Calculated properties

rev-vdW-DF2 predicts that a freestanding sheet of 2H-tungsten disulfide (No. 194) (3 layers thick) has an average distance from each atom to its closest neighbor of 2.417 Å, a thickness t measured between outermost atomic centres of 15.61 Å and a mean interlayer d-spacing of 6.226 Å. PBE+D3(BJ) predicts that a freestanding sheet of 2H beta-gallium selenide (3 layers thick) has an average distance from each atom to its closest neighbor of 2.460 Å, a thickness t measured between outermost atomic centres of 20.75 Å and a mean interlayer d-spacing of 7.971 Å. PBE+D3(BJ) predicts that a freestanding sheet of MoSeTe (No. 160) (2 layers thick) has an average distance from each atom to its closest neighbor of 2.595 Å, a thickness t measured between outermost atomic centres of 10.05 Å and a mean interlayer d-spacing of 6.563 Å. DFT-LDA gives the (100) lithium hafnate surface (No. 12) (film thickness 9.3 Å) an average distance from each atom to its closest neighbor of 1.985 Å, a separation of the film's two opposite outermost atomic planes of 7.363 Å and a minimum distance between any two atoms of 1.872 Å. GGA-PBE gives a (110) thin film of magnesium plumbide (ca. 10 Å thick, outermost lead exchanged for silicon) an average distance from each atom to its closest neighbor of 2.793 Å, a thickness t measured between outermost atomic centres of 6.831 Å and a distance from a substituent to the closest unsubstituted atom of the slab of 2.719 Å. GGA-PBEsol gives the (010) NiCoGeSi surface (No. 26) (film thickness 11.6 Å) an average distance from each atom to its closest neighbor of 2.262 Å, a separation of the film's two opposite outermost atomic planes of 10.32 Å and a minimum distance between any two atoms of 2.216 Å. GGA-PBE predicts that the (010) silicon carbide surface (No. 8) (film thickness 8.4 Å) has an average distance from each atom to its closest neighbor of 1.722 Å, a separation of the film's two opposite outermost atomic planes of 7.687 Å and a minimum distance between any two atoms of 1.400 Å. GGA-PBEsol gives the (001) rock-salt lithium iodide surface (film thickness 14.8 Å) an average distance from each atom to its closest neighbor of 2.888 Å, a separation of the film's two opposite outermost atomic planes of 12.02 Å and a minimum distance between any two atoms of 2.803 Å.